Simulation summary

MnP (Pnma), (100) surface, 7.8 Å film by DFT-PBE (remark: doubtful: it includes the strain energy of another functional's geometry) -> specific surface energy 2.63 J m⁻²
WMoN (tungsten molybdenum nitride) (R3m), (11-20) slab, 5.7 Å thick by PET-MAD-S 1.6 (machine-learned potential) -> specific surface energy 3.21 J m⁻²
Li2AgP (P63/mmc), (0001) surface, 7.7 Å film by PET-OMAD-S (machine-learned potential) -> specific surface energy 0.44 J m⁻²
TiNbN2 (P-6m2), (11-20) surface, 5.9 Å film by MACE-MPA-0 (machine-learned potential) -> specific surface energy 2.34 J m⁻²
In2NAs(100) slab (Pmn21), 7.8 Å thick by rSCAN (remark: doubtful: it includes the strain energy of another functional's geometry) -> specific surface energy 0.40 J m⁻²
Li2AgCl3 (lithium silver chloride) (Immm), (010) slab, 5.2 Å thick by PW91 (remark: doubtful: it includes the strain energy of another functional's geometry) -> specific surface energy 0.07 J m⁻²
Ba2Ag2PBi(11-20) slab (P-6m2), 9.4 Å thick by PBE+D3 (remark: doubtful: it includes the strain energy of another functional's geometry) -> specific surface energy 0.75 J m⁻²
ordered Si1.5Ge0.5C(100) slab (Imm2), 9.4 Å thick by DFT-PBE (remark: doubtful: it includes the strain energy of another functional's geometry) -> specific surface energy 1.32 J m⁻²
ordered MgSe0.4Te0.6(100) slab (C2/m), 13.7 Å thick by PBEsol+D3 (remark: doubtful: it includes the strain energy of another functional's geometry) -> specific surface energy 0.65 J m⁻²
WGeSi(110) slab (I4mm), 6.9 Å thick by rev-vdW-DF2 (remark: doubtful: it includes the strain energy of another functional's geometry) -> specific surface energy 2.14 J m⁻²
ordered Mg0.5Cd0.25Zn0.25O(110) slab (P4mm), 8.8 Å thick by MACE-MPA-0 (machine-learned potential) -> specific surface energy 0.54 J m⁻²
NiSiAs(110) slab (F-43m), 3.9 Å thick by DFT (LDA) -> specific surface energy 0.99 J m⁻²
WGe2 (tungsten germanide) (I4/mmm), (100) slab, 5.0 Å thick by DFT-PBEsol -> specific surface energy 1.97 J m⁻²
fcc Pd(111) slab, 9.1 Å thick by DFT-PBEsol (remark: doubtful: it includes the strain energy of another functional's geometry) -> specific surface energy 1.68 J m⁻²; vs experiment: Pd (fcc, Fm-3m): mean surface energy = 2.1 J/m²
KHS (P21/m), (010) surface, 7.3 Å film by DFT-PBE (remark: doubtful: it includes the strain energy of another functional's geometry) -> specific surface energy 0.20 J m⁻²
intermetallic NiFe(11-20) slab (P-6m2), 3.7 Å thick by PET-OMat-S (machine-learned potential) -> specific surface energy 2.36 J m⁻²
intermetallic Hf2Nb3(010) slab (Fmmm), 9.8 Å thick by DFT-PBE -> specific surface energy 1.69 J m⁻²
chalcopyrite CdGeAs2(110) slab, 6.3 Å thick by SevenNet-l3i5 (machine-learned potential) -> specific surface energy 0.47 J m⁻²
ilmenite-type MnNiO3(0001) slab, 13.7 Å thick by DFT-PBE (remark: not the ground state; doubtful) -> specific surface energy 0.26 J m⁻²
Ru2Co3Si5 (P4/mmm), (110) surface, 4.1 Å film by DFT-PBEsol -> specific surface energy 1.60 J m⁻²
Zr2TaC2N(001) slab (I4/mmm), 13.7 Å thick by DFT-PBEsol -> specific surface energy 1.86 J m⁻²
HfSiO4(110) slab (I41/amd), 7.0 Å thick by DFT (r2SCAN) -> specific surface energy 1.51 J m⁻²
ferroelectric LiTaO3(11-20) slab, 5.1 Å thick by PET-OMat-S (machine-learned potential) -> specific surface energy 0.94 J m⁻²
intermetallic IrSn2(111) slab (Fm-3m), 7.3 Å thick by DFT (r2SCAN) (remark: doubtful: it includes the strain energy of another functional's geometry) -> specific surface energy 0.76 J m⁻²